Computed values

compound  symmetry  system  functional  elastic strain energy [meV/atom]  shear stress σ_s [GPa]
Al1 As4 Ga6 N3  Imm2, no. 44  +3.38% shear deformation between [010] and [001]  N12  3.985  2.214